Calculated properties

Calculations on a Ta interstitial (Ta_i) in diamond cubic silicon (Fd-3m) (charge +2, spin 3/2, about Td symmetry, nucleus: Si with 4 Si at 2.35 to 2.36 Å, 5.96 Å from the atom with the most spin, mean of 12 alike) with r2SCAN on HSE06 geometries (remark: sensitive to the k-mesh; the isotropic part lacks core polarization) yield a ²⁹Si Fermi contact term of -2.59 MHz and an anisotropic ²⁹Si hyperfine constant b (A∥ = a + 2b) of -0.41 MHz.